{"formula": "Co₃PtNi₃(0001) surface", "sg": "P6₃/m", "case": "d_slab = 6.1 Å", "xc": "r²SCAN", "surface energy γ [J/m2]": 2.0}
{"formula": "PdAg2", "sg": "Pnma", "case": "(001) surface, 4.5 Å film", "xc": "HSE", "theoretical E_gap [eV]": 0.0}
{"formula": "NaZnSeH", "sg": "R3̄m", "case": "neutral Na monovacancy (next to 6 Se), 32-atom simulation cell, with respect to the elemental phases", "xc": "r²SCAN", "energy of formation [eV]": 3.1}
{"formula": "HfTi₂Si₂(100) surface", "sg": "P4/mbm", "case": "d_slab = 10.3 Å", "xc": "GGA-PBEsol", "surface energy γ [J/m2]": 2.6}
{"formula": "Ta3Mo", "sg": "Imma", "case": "(001) surface, 9.2 Å film", "xc": "r²SCAN", "theoretical E_gap [eV]": 0.0}
{"formula": "LaNiO₆At", "sg": "P312", "xc": "revPBE0", "theoretical largest eigenvalue gap in the neighborhood of the Fermi level [eV]": 2.015, "theoretical highest occupied to lowest unoccupied eigenvalue gap [eV]": 2.015}
{"formula": "SnGe₂Se₆", "sg": "C2/c", "xc": "M06-SX", "theoretical E_gap [eV]": 2.5}
{"formula": "Ca₂MgO₃(001) surface", "sg": "Immm", "case": "d_slab = 9.8 Å", "xc": "r²SCAN+D4", "theoretical E_gap [eV]": 2.5}